1. HfZrO4 [Pc], vacancy of O next to a vacancy of O, polar orthorhombic phase, Hf and Zr in alternate (001) planes, charge -1, spin 1/2, on the O site with 2 Hf and 2 Zr at a mean 2.19 Å and the O site with 2 Hf and 2 Zr at a mean 2.19 Å, about C1 symmetry, nucleus: Zr with 5 O at 2.12 to 2.28 Å, with the most spin: r2SCAN on HSE06 geometries (remark: hardly checked against measurements for such a metal; this charge is never the stable one; the orbital term is left out, and may be large; the isotropic part lacks core polarization; in a test radical the isotropic part was over 25% off the all-electron value) ⁹¹Zr anisotropic hyperfine coupling constant b (A∥ = a + 2b) 8.91 MHz
2. monoclinic zirconia, F substitutional on O (FO), charge 0, spin 1/2, on the O site with 3 Zr at a mean 2.09 Å, about C1 symmetry, nucleus: Zr with 7 O at 2.06 to 2.25 Å, 3.41 Å from the atom with the most spin: DFT-HSE06 (remark: hardly checked against measurements for such a metal; the orbital term is left out, and may be large; the isotropic part lacks core polarization) ⁹¹Zr anisotropic hyperfine coupling constant b (A∥ = a + 2b) 1.15 MHz
3. alpha-quartz silica [No. 154], Zr substitutional on Si (ZrSi), charge -1, spin 1/2, about C2 symmetry, nucleus: Zr with 4 O at 2.00 to 2.02 Å, part of the defect and with the most spin: DFT-HSE06 (remark: hardly checked against measurements for such a metal; a lower, rearranged state exists; the orbital term is left out, and may be large; the isotropic part lacks core polarization) ⁹¹Zr anisotropic hyperfine coupling constant b (A∥ = a + 2b) -6.44 MHz
4. α-alumina [No. 167], Zr substitutional on Al (ZrAl), charge 0, spin 1/2, about C1 symmetry, nucleus: Zr with 6 O at 1.99 to 2.19 Å, part of the defect and with the most spin: DD-PBE0 on HSE06 geometries (remark: hardly checked against measurements for such a metal; the orbital term is left out, and may be large; the isotropic part lacks core polarization) ⁹¹Zr anisotropic hyperfine coupling constant b (A∥ = a + 2b) 27.5 MHz